Calculated properties

wurtzite BP (space group P6$_3$mc, #186) by GW (G0W0 from HSE06) → calculated band gap E$_g$ 1.98 eV; vs measured: BP (adamantine, F-43m): band gap = 2.0 eV (300 K)
YGaF$_6$ (space group Fm-3m, #225), (001) biaxial strain, ε = -2% by HSE06 → calculated band gap E$_g$ 9.19 eV